Simulation summary

crystal  symmetry  functional  remark  result
PbZn3S2Se2  Pm  PET-MAD-S 1.6 (machine-learned potential)  -  formation energy -0.77 eV/atom
Sn4In4AgCu  Amm2, No. 38  vdW-DF  doubtful: the cell and its end members may not have kept one structure  energy of mixing from AgIn2Sn2 and CuIn2Sn2 in the Fmm2 structure 8.323 meV/atom